Computed values

LAK with a full core hole on r2SCAN geometries run on non-crystalline InGaZnO₄, O atom (neighbours Ga at 1.82 Å (which has 4 O), Ga at 1.84 Å (4 O), Zn at 2.05 Å (6 O); 2.88 Å from the defect) at an O vacancy (charge 0; the missing O was bonded to 2 Ga and 1 Zn; nearest metals Ga at 1.1 Å, Zn at 2.1 Å, Ga at 2.8 Å, Ga at 3.0 Å and Ga at 3.2 Å), broadening of 1 eV, energy axis shifted so the ZnO peak matches experiment (remark: not checked against measurements; a learned potential made the glass) finished: O K-edge absorption intensity at the top of peak 1 of 4 (as a cross section) = 0.77 Mb, X-ray absorption cross-section σ at the 2nd of 4 O K-edge peaks = 0.89 Mb, σ_abs at the 3rd of 4 O K-edge peaks = 0.89 Mb, cross section at the 4th of 4 maxima in the O K-edge XANES = 0.75 Mb